DFT results

HSE06 hybrid DFT gives the C interstitial near the Al2O3/4H-SiC(0001) interface (5.4 Å into the 4H-SiC from interface 2, the C face, (000-1), of 4H-SiC against Al2O3, bonded to 1 C + 2 Si at charge +2, bonded to 4 Si at charge -2, Fermi level at the VBM of 4H-SiC, against graphite) (remark: one site in one model; its depth differs with its charge; not checked against measurements) a defect formation energy E_f for q = +2 of 3.89 eV and a defect formation energy E_f for q = -1 of 8.92 eV.
optB88-vdW on rev-vdW-DF2 geometries gives an ordered monolayer of the sulfonic acid C10H5F17O3S (R-SO3H → RSO3* + ½ H2, R = 1H,1H,2H,2H-perfluorodecyl) on clean (110) facet of RuAl (3.19 molecules per nm², 2 per cell) (remark: not checked against measurements; r2SCAN+rVV10's magnetism here may be an artefact; noisy by about 0.05 eV) a work function Φ of the uncoated substrate of 4.92 eV.
HSE06 on r2SCAN geometries gives a Zn atom (bonded to 4 O; to 5 O without the defect; 3.28 Å from the defect) at an O vacancy with one H 2.3 Å away (charge -1; as H on metal; the missing O was bonded to 1 Ga and 3 Zn; the metals nearest to the vacant site are Ga at 1.5 Å, Zn at 1.7 Å, Zn at 1.7 Å, Zn at 2.6 Å and In at 3.4 Å) in amorphous In-Ga-Zn oxide (In:Ga:Zn = 1:3:6) (remark: such values missed their lab check; a learned potential made the glass; metals trap two of the electrons, and in HSE06 such forms are almost never as stable as charge +1) a ⁶⁷Zn NMR quadrupolar coupling parameter C_Q of 46.2 MHz.
harmonic transition-state theory on rev-vdW-DF2 predicts that N2H4(ads) → NH2NH(ads) + H(ads) on Ru(0001) at a CO precoverage of 9.8 nm⁻² (1.02 nm² cell) (remark: this method missed its lab check on clean surfaces' barriers; any barrier to entering the layer is left out) has a log₁₀ of the reaction probability per gas-surface collision at 300 °C, without blocking by the layer of 0.0.
DD-PBE0 on HSE06 geometries predicts that a Co atom occupying a Ti lattice site (CoTi) in rutile titania in P42/mnm, No. 136 (charge +1, spin 1, about C1 symmetry, nucleus: O with 3 Ti at 1.93 to 1.98 Å, 2.81 Å from the atom with the most spin) (remark: this charge is never the stable one) has an isotropic hyperfine interaction with the oxygen-17 nucleus of -1.57 MHz, a uniaxial hyperfine constant b of the oxygen-17 nucleus (A∥ = a + 2b) of -1.82 MHz, a ¹⁷O NQCC of 1.61 MHz and a Voronoi spin population of the atom of 0.020 electrons.
r2SCAN with half a core hole predicts that an O atom (neighbours Ga at 1.87 Å (which has 4 O), Zn at 1.99 Å (4 O), Zn at 2.14 Å (4 O), Ga at 2.14 Å (5 O)) in amorphous In-Ga-Zn oxide (In:Ga:Zn = 3:1:2) (defect-free, quenched sample 5, 1 eV broadening, energy scale calibrated to ZnO's measured peak) (remark: such values missed their lab check; a learned potential made the glass) has an O K-edge absorption onset at a cross section of 0.25 Mb of 532.72 eV, a centroid energy of the O K-edge absorption spectrum between 528 and 548 eV of 538.64 eV, an oxygen K-edge absorption peak energy (1st of 4 peaks) of 535.1 eV, an O K-edge NEXAFS peak energy (2nd peak out of 4) of 537.4 eV, an O K-edge absorption peak energy (3rd of 4 peaks) of 541.9 eV and an oxygen K-edge absorption peak energy (4th of 4 peaks) of 545.8 eV.
LAK on r2SCAN geometries gives an In atom (bonded to 6 O; to 5 O without the defect; 3.48 Å from the defect) at an O vacancy (charge +2; the missing O was bonded to 3 Ga; nearest metals Ga at 1.8 Å, Ga at 2.3 Å, Ga at 2.4 Å, Ga at 2.5 Å and In at 3.5 Å) in non-crystalline In-Ga oxide of metal composition In:Ga = 1:5 (remark: such values missed their lab check, which had only other elements; a learned potential made the glass) a QCC C_Q for In-115 of 183 MHz.
ωB97M-V/C-PCM//B3LYP-D4 predicts that Hf-O bond breaking by aqueous HF/H3O⁺ etchant in the HfF3-OSi(OH)3 cluster model of Hf silicate (3 further explicit waters, etchant at 1 mol/L, its parts already together, a path on which the metal first binds the new group) (remark: this method missed its lab check; includes the metal's uptake of water; the metal may hold too few waters; forms with a further bridge, which can be much lower, were left out) has a ΔG of the reactant complex vs. separated reactants (25 °C) of -98.4 kJ/mol, a G_rel of the Hf–F bond-forming, H-transfer transition state TS1 (25 °C, zero at separated reactants) of -75.4 kJ/mol, a Gibbs free energy change from the separated reactants to the bond-intact intermediate bearing a new non-water ligand on the metal center at 25 °C of -100.1 kJ/mol, a Gibbs energy at 25 °C of the second transition state, where the hafnium–oxygen bond breaks, referenced to infinitely separated reactants of -99.5 kJ/mol and a ΔG of the product complex vs. separated reactants (25 °C) of -115.8 kJ/mol.
PBEsol on r2SCAN geometries gives an Ir atom occupying a N lattice site (IrN) in molybdenum mononitride (MoN) in Pnma, No. 62 (remark: not checked against measurements; the perfect host can distort, which makes this less sure) a solution energy of Ir relative to bulk Ir and N2 of 6.79 eV.
rev-vdW-DF2 predicts that the reaction Ir(C2H4)2(Cp)* → Ir(cyclo[CCHCHCHCH])(C2H4)2* + H* on Ir(111) precovered with 5.6 CO per nm² (1.61 nm² cell) (remark: this method missed its lab check on clean surfaces' barriers; any barrier to entering the layer is left out) has an ETS relative to the gas-phase reactant of -0.56 eV.
HSE06 ΔSCF on r2SCAN geometries gives F on O's site next to Y on Al's site in alpha-Al2O3 in R-3c (charge +1, atom: O with 3 Al at 1.84 to 1.94 Å and 1 Y at 2.28 Å, 2.3 Å from the defect) (remark: such values missed their lab check) an O 1s BE shift vs. pristine crystal of 0.19 eV.
r2SCAN+rVV10 predicts that α-quartz SiO2(10-10) with 7.6 vicinal silanols per nm², after adsorbing 4.6 HCl per nm² (1.31 nm² cell) has a shift of the vacuum level from the unmodified surface, relative to the potential deep in the slab of 0.31 eV.
r2SCAN on r2SCAN+rVV10 geometries gives intact adsorbed hexafluoroacetylacetone (enol) on bare In0.5Ga0.5As(110) (coverage 0.69 per nm²) (remark: the alloy is an ordered stand-in) a change in the vacuum energy level from the adsorbate-free to the adsorbate-covered surface of 0.36 eV.
r2SCAN on r2SCAN+rVV10 geometries predicts that a Xe atom (in FXe; bonded to F, and to O of the surface) of reacted XeF2 (split into FXe (on O) and F (on Zn)) on fluorinated ZnO(10-10) surface of wurtzite, 11.9 F per nm² (coverage 0.75 per nm²) (remark: the surface is metastable, as it has a lower form; other products may be lower) has an initial-state Bader charge of Xe (no core hole) of 1.11 e.
TASK predicts that a gallium vacancy near the interface of SiO2 with the two polar faces of Al0.25Ga0.75N (5.8 Å into the Al0.25Ga0.75N from interface 1, the metal face, (0001), of Al0.25Ga0.75N against SiO2, at a site bonded to 4 N) (remark: one site in one model; a metastable level in HSE06; the defect moves or rebonds away from this site; includes a wider rearrangement of the stack; not converged with the cell's size; an unsure charge correction; a broken-symmetry spin state; the same calculation in HSE06 missed its lab check) has a thermodynamic charge transition level ε(+3/+1) referenced to the Al0.25Ga0.75N valence band maximum of 0.24 eV.
DD-r2SCAN gives a N–Ge defect pair (NO–GeY) in C-type yttria (in its lowest form at each charge) (remark: the supercell may bias an open shell's anisotropy; not checked against measurements) a biaxial strain coefficient of the defect formation energy ((001) plane, tensile positive), lowest value over all orientations, charge state +1, Fermi energy at the valence-band edge of 56 meV/%, a largest (most positive) strain derivative of the formation energy among defect orientations, (001) biaxial tension, charge state +1, Fermi level at the valence band maximum of 121 meV/%, a lowest slope of formation energy vs. tensile strain among defect orientations, uniaxial stress along [110], charge +1, Fermi level at the valence band maximum of 2 meV/% and a max. dE_f/dε over orientations (uniaxial stress ∥ [110], tensile ε > 0, q = +1, EF = E_VBM) of 67 meV/%.